First-principles data

1. the asymmetric 68° grain boundary (-2 1 1 3)/(-2 1 1 -8) in hcp Ru: r2SCAN meta-GGA (remark: not checked against measurements) grain boundary energy 2.13 J/m²
2. amorphous Ga2O3 (a-Ga2O3), Ga atom (neighbours O at 1.85, 1.85, 1.92, 1.93 and 2.14 Å; nearest metal Ga at 2.93 Å; 4.98 Å from the defect) at an O vacancy holding one H (charge 0; as H on metal; the missing O was bonded to 3 Ga; nearest metals Ga at 1.7 Å, Ga at 1.8 Å, Ga at 1.9 Å, Ga at 3.3 Å and Ga at 3.3 Å): r2SCAN meta-GGA (remark: a learned potential made the glass; this form is never the stable one in HSE06) s-like net spin within the atom's PAW radius 0.003 electrons, p-orbital spin population in the atom's PAW sphere 0.002 electrons, d contribution to the atomic spin moment inside the PAW sphere 0.001 electrons
3. BH decomposition (BH* → B* + H*) over F-modified Ir(211) with 14.6 F adatoms per nm², simulation cell of 1.09 nm² in the surface plane: rev-vdW-DF2 (remark: this method missed its lab check on clean surfaces' barriers; the layer rearranges into a higher form than its reference, and a lower one may exist; the layer has a lower arrangement that the search missed; the layer rearranges into a lower form than its reference; the top lies below the separated reactants or products) ETS − EIS, with the adsorbed reactant as initial state 0.61 eV
4. gaseous AlFI2, name: fluorodiiodoaluminium: ωB97M-V//ωB97X-D3(BJ) Al 3s contribution to the orbital occupied by the extra electron at the optimized anion geometry 36 %, I 5p contribution to the orbital occupied by the extra electron at the optimized anion geometry 26 %, Al 3p contribution to the orbital occupied by the extra electron at the optimized anion geometry 26 %, share of the attached electron's orbital in the relaxed anion not accounted for by the isolated atoms' occupied shells 8 %, RMS radius of the excess-electron orbital in the relaxed anion 2.3 Å
5. (001)-oriented monoclinic HfO2 between (001)-oriented TaN electrodes, Hf atom (bonded to 6 O at 2.01 to 2.30 Å; 3.1 Å into the monoclinic HfO2(001) from the electrode's outer plane) in a stack: r2SCAN meta-GGA (remark: one small model of the interface; the stack has a lower, rebuilt form) ground-state QTAIM charge of Hf 2.65 e, on-site electron population difference, core-hole state minus ground state, in bands within ~1 eV of EF 0.73
6. the gas-phase reaction AlH2(MeCp) → AlH + cyclo[C(CH3)CHCH2CHCH]: rev-vdW-DF2//PBE0-D3(BJ) (remark: not checked against measurements) ΔH_rxn at 298 K 192.1 kJ mol⁻¹
7. beta-Si3N4, complex of hydrogen at an interstitial site and a boron dopant on a silicon site, net magnetization 0 μB (q = 0), 1 μB (q = -1), metastable geometry for q = 0: r2SCAN meta-GGA (remark: one charge is never the lowest (negative U)) configuration-coordinate difference ΔQ between the q = 0 and q = -1 equilibrium geometries 1.89 amu^½ Å, max. atomic displacement, 0/-1 1.13 Å
8. the reaction RhCl(CO)* → RhCl* + CO* on Al/Rh-terminated RhAl(110): harmonic transition-state theory on r²SCAN+rVV10//rev-vdW-DF2 (remark: the same calculation in rev-vdW-DF2 missed its lab check on barriers) log10 k_fwd (s⁻¹) at 200 °C 4.2, log10 k_fwd (s⁻¹) at 300 °C 5.7, log10 k_fwd (s⁻¹) at 400 °C 6.8, log10 of the backward rate constant in site⁻¹ s⁻¹ at 300 °C and unit coverages 10.0
9. Al (Fm-3m), decohesion at a (111) layer of copper atoms substituting for aluminum, 1 Cu per 4 primitive in-plane unit cells (planar density 3.63 × 10¹⁴ cm⁻²), electrically neutral cell, fracture plane between layers initially 2.30 Å apart: r²SCAN+rVV10 on r²SCAN geometries (remark: not checked against measurements) energy per unit cross-sectional area to cleave into two relaxed surfaces 2.25 J/m²
10. 2-atom Fe nucleus on H-terminated Si(111) (1 H per top Si), energetically lowest form found, including reactive binding to the surface: HSE06+D3(BJ)//r²SCAN+rVV10 (remark: the same calculation in r2SCAN+rVV10 missed its lab check; it reacts with the surface, and a lower structure may well be missing) energy gain per atom on clustering of isolated adatoms (positive if clustering is favourable) 0.18 eV, cluster binding energy per atom with respect to atoms in vacuum (> 0 if bound) 1.59 eV
11. diamond-cubic Ge (Fd-3m), complex of hydrogen at an interstitial site and a substitutional carbon dopant, net magnetization 1 μB (q = 0), 0 μB (q = -1), metastable geometry for q = 0: DD-r²SCAN (remark: it has rearranged away from the named sites) transition level ε(0/1-) measured from the VBM 0.10 eV, transition level ε(0/1-) measured down from the CBM 0.60 eV
12. free-standing (001)-oriented anatase TiO2 film (I41/amd, 10 cation layers thick), clean surface: one-shot HSE06 on r²SCAN+rVV10 orbitals and geometries (remark: not checked against measurements) γ_surf (mean of both faces) 1.08 J/m²
13. low-density amorphous form of SiO2, one CH4 molecule, lowest-energy interstitial site of one cell, centre 3.45 Å from the nearest pristine host atom, shortest contact with the host H···O 2.93 Å, static configuration: r²SCAN+rVV10 (remark: the glass is a bond-switching model) guest harm. vib. freq. (7th highest, glass fixed) 1310 cm-1, guest harm. vib. freq. (8th highest, glass fixed) 1310 cm-1, guest harm. vib. freq. (9th highest, glass fixed) 1300 cm-1, guest harm. vib. freq. (10th highest, glass fixed) 140 cm-1, guest harm. vib. freq. (11th highest, glass fixed) 90 cm-1
14. otherwise Cl-covered Si(001)-2×1, reaction CH3* + H* → CH4(g) (recombinative desorption) at the two atoms of one dimer (Ge-CH3 and Ge-H), 2.36 nm² cell: transition-state theory on rev-vdW-DF2//r²SCAN+rVV10 (remark: r2SCAN+rVV10 missed its lab check on barriers) log10 of the barrier-crossing rate constant (k in s⁻¹) at 400 °C -2.3, log10 of the barrier-crossing rate constant (k in s⁻¹) at 600 °C 1.4, log10 of the barrier-crossing rate constant (k in s⁻¹) at 800 °C 3.7, log10 of the barrier-crossing rate constant (k in s⁻¹) at 1000 °C 5.3
15. gas-phase reaction Mo(iPrCp)2H2 → Mo(iPrCp)2H + H: PBE0-D3(BJ) reactant Mo-H distance to the leaving group 1.675 Å, summed Wiberg-Mayer bond order to the departing ligand 0.76, relaxed force constant (1/compliance constant) of the scissile bond 213 N/m, Bader fragment charge of the leaving ligand before dissociation -0.26 e, vertical electronic dissociation energy (unrelaxed fragments) 297 kJ mol⁻¹
16. monoclinic HfO2, phosphorus dopant on an oxygen site, oxygen site having 4 hafnium neighbours, mean distance 2.20 Å, excess of spin-up over spin-down worth 0 μB at charge +3 and 1 μB at charge +2, charge +2 relaxed to a metastable form: HSE06 hybrid DFT (remark: it has rearranged away from the named sites; one charge is never the lowest (negative U); the carrier changes its orbital on the way; such barriers missed their lab check, and real ones can be far lower) activation barrier for capture of an electron at charge +3, Marcus model 0.00 eV
17. a-InGaZnO4 cooled at a rate of 3 × 10¹² K/s, Ga atom (bonded to 4 O; 2.54 Å from the defect) at interstitial H (charge +1; as a hydroxyl; nearest metals Ga at 2.5 Å, Ga at 2.5 Å, In at 2.7 Å, In at 2.7 Å and In at 3.0 Å): HSE06 on r²SCAN geometries (remark: such values missed their lab check; a learned potential made the glass) C_Q(⁷¹Ga) 22.3 MHz
18. O vacancy near the interface between amorphous HfO2 and monolayer MoS2, HfO2 on top, 1.1 Å into the amorphous HfO2 from interface 1, total charge +1, reaction: H in the O vacancy → the vacancy + H on a nearby anion: r²SCAN+rVV10 + harmonic transition-state theory (remark: one path at one site in one model; may include a change elsewhere in the stack; only H's modes are counted, with one too many at the saddle; no tunnelling; not checked against measurements) ratio of forward rate constants for H and D, kf(H)/kf(D), at 125 °C 1.2, ratio of forward rate constants for H and D, kf(H)/kf(D), at 400 °C 1.1
19. pseudomorphic Ta on Al(110): rev-vdW-DF2 (remark: the same calculation in r2SCAN+rVV10 missed its lab check on wetting) formation energy per atom of monolayer 1 relative to the unstrained bulk metal (negative = wetting) 1.24 eV, differential formation energy per atom of monolayer 2 (reference: unstrained bulk metal) -0.02 eV, differential formation energy per atom of monolayer 3 (reference: unstrained bulk metal) 0.24 eV, Δγ for the first monolayer, bulk-metal reference 1.72 J/m², Eb per atom at 1 ML vs. free atoms (positive = bound) 7.02 eV, overlayer-to-subsurface energy difference per atom, E_sub − E_surf, for the first ML capped by one substrate layer -1.51 eV
20. individual O atom on an unsupported graphene layer without defects: HSE06-D3(BJ) on r²SCAN+rVV10 geometries (remark: r2SCAN+rVV10 missed the one such barrier measured; bonds of the sheet break open; partly strain, at r2SCAN+rVV10's lattice constant) TS energy for crossing the sheet (free-atom reference) 3.65 eV, energy relative to ½ O2 (at the transition state for passing through) 6.32 eV
21. bare Mo(110), C atom (in C12H11Mo; bonded to 2 C and Mo, and to 2 Mo of the surface) of reacted Mo(C6H6)2 (split into C12H11Mo (on Mo) and H (on Mo)), coverage 0.89 per nm²: PBEsol ΔSCF on r²SCAN+rVV10 geometries (remark: its lab check passed, but had no case like this; other products may be lower) Fermi-referenced C 1s XPS binding energy calibrated to a single measured peak 284.37 eV
22. the reaction SiHF2* → SiF2* + H* on Co/Si-terminated CoSi2(110): harmonic transition-state theory on r²SCAN+rVV10//rev-vdW-DF2 (remark: the same calculation in rev-vdW-DF2 missed its lab check on barriers) log10 k_fwd (s⁻¹) at 200 °C 12.6, log10 k_fwd (s⁻¹) at 300 °C 12.7, log10 k_fwd (s⁻¹) at 400 °C 12.8, log10 of the backward rate constant in site⁻¹ s⁻¹ at 300 °C and unit coverages 12.4
23. cubic diamond (C), complex of a vacancy and a substitutional oxygen dopant, charge -1, spin 3/2, about Cs symmetry, nucleus: C with 4 C at 1.54 to 1.55 Å, 6.1 Å from the atom with the most spin, mean of 2 alike: r²SCAN on HSE06 geometries (remark: the ground state is unsure) spin-up minus spin-down electron count in the atom's Voronoi cell 0.033 electrons
24. a vacancy of Mo beside an adatom of H in free-standing monolayer 2H-MoTe2: dielectric-dependent range-separated hybrid r²SCAN (remark: the same atoms are lower as another defect; such values missed their lab check) transition level ε(1+/0) measured from the VBM 0.43 eV, transition level ε(1+/0) measured down from the CBM 1.48 eV, vacuum-aligned ε(+1/0) -4.97 eV, transition level ε(0/1-) measured from the VBM 1.10 eV, transition level ε(0/1-) measured down from the CBM 0.81 eV, vacuum-aligned ε(0/-1) -4.30 eV